Simulation summary

crystal	symmetry	system	functional	remark	result
(010) ZnHg$_{2}$Te$_{3}$ surface	Imm2	d$_{slab}$ = 13.8 Å	r²SCAN+rVV10	-	ionization potential 5.18 eV
SrCaZn4P4	C2/m	(010) surface, 8.0 Å film	PET-OMAD-S (machine-learned potential)	-	γ$_{surf}$ 0.80 J m-2
Y2PS	P4/mmm	-	AM05	-	Voigt–Reuss–Hill shear modulus 66.27 GPa; polycrystalline Young's modulus (Hill) 161.8 GPa
ScZnAlO4	R3m	-	MACE-MPA-0 (machine-learned potential)	-	ΔH$_{f}$ -2.62 eV per atom
Pd	-	slab model of the (110) surface, thickness ≈ 8 Å	PBE	-	workfunction 4.77 eV
Al2O3	R-3	(11-20) surface, 9.6 Å film	PBEsol	-	ionization potential 7.36 eV
Sn$_{3}$SiO$_{8}$	Cmmm	neutral interstitial H atom, 24 atoms per supercell, pure elements as reference	PBE	-	defect formation energy 0.79 eV
SnSi4C5	P3m1	Bi substituting for Sn, 1 in 4	r2SCAN	-	theoretical widest gap in the density of states around E$_{F}$ 0.340 eV; theoretical HOMO-LUMO energy gap ΔE$_{HL}$ 0.340 eV
(001) CuCo$_{2}$ surface	P2/m	d$_{slab}$ = 18.2 Å	r2SCAN	doubtful: it includes the strain energy of another functional's geometry	γ$_{surf}$ 1.78 J m-2
rock-salt YAs	Fm-3m	P substituting for As, 1 in 16	PBEsol	-	D(E) averaged from about 0.4 eV below to about 0.4 eV above E$_{F}$ 0.120 states/eV per atom
CuTa	R$\bar{3}$m	-	PBEsol	-	ΔH$_{f}$ 0.27 eV per atom
Ni$_{2}$RhIrMo$_{12}$	Fm$\bar{3}$	-	PBE	-	theoretical density 10.79 g/cc; avg. NN distance r$_{NN}$ 2.523 Å; lattice parameter a 9.873 Å; average distance d$_{avg}$ from Ir to the 12 nearest atoms 2.767 Å; average distance d$_{avg}$ from Rh to the 12 nearest atoms 2.763 Å